First-principles data

* trigonal InGa2N2As [P3m1, No. 156], at 5 GPa: OFR2 cell volume per atom 15.5 Å3/atom
* TaW5 [Cmmm], at 6 GPa: r2SCAN+D3(BJ) cell volume per atom 15.7 Å3/atom
* CaPdAlSi2 [I-4m2], +2.4% biaxial strain in the (100) plane: r2SCAN+SOC cell volume per atom 18.1 Å3/atom
* rhombohedral ScGaZnO4 [R3m, No. 160], +0.75% biaxial strain in the (0001) plane: SevenNet-0+D3(BJ) (machine-learned potential) cell volume per atom 11.5 Å3/atom